InGeO3 (space group P-31m) was studied in G0W0@r2SCAN (with r2SCAN's spin-orbit coupling added), where its computed smallest direct gap from G0W0 with spin-orbit coupling equals 3.75 eV and its computed energy of the minimum direct gap above E_g in G₀W₀ with SO coupling equals 0.25 eV.
Within r²SCAN, Y4As2Se3 (space group C2/m) is found to have a ΔH_f of -1.96 eV/atom.
Within GW (G0W0@r2SCAN), scheelite-type AgTcO4 (space group I41/a) is found to have a computed electronic band gap of 3.03 eV.
ordered AgGaTe0.5S1.5 (space group C2) was studied in r²SCAN, where its computed electronic band gap equals 1.33 eV.